First-principles data

AsB3PSb in Imm2; MACE-MPA-0 (machine-learned potential); bulk elastic modulus 155 GPa
AlB5N3P3 in P-6m2; rev-vdW-DF2; computed E_g (direct) 0.598 eV
FeO6RhSr3 in R-3c; r2SCAN meta-GGA; largest atomic spin magnetic moment 4.020 Bohr magnetons
O8Si3Zr in P3, pressure: 1.5 GPa; LAK; orientationally averaged effective hole mass (harmonic average) 2.470 m₀
CoFeMnNi in P4mm; DFT-LDA; density of states within about 0.2 eV of the Fermi energy 1.030 states/eV per atom; spin polarization P close to the Fermi level -58.99 %; largest atomic spin magnetic moment 3.183 Bohr magnetons
As2Ga3P in Cm, -2% strain applied along the [010] axis; GFN1-xTB (tight binding); energy relative to the unstrained structure 2.545 meV atom⁻¹; longitudinal stress in uniaxial tension (+) or compression (−) -1.814 GPa
ordered In0.5Al0.5Se in Cm, -2% strain applied along the [100] axis; PBE+D3(BJ); average electron effective mass 0.24 m₀
ordered Sn0.25Si0.75 in R3m; CHGNet 0.3.0 (machine-learned potential); V/N 23.9 A^3/atom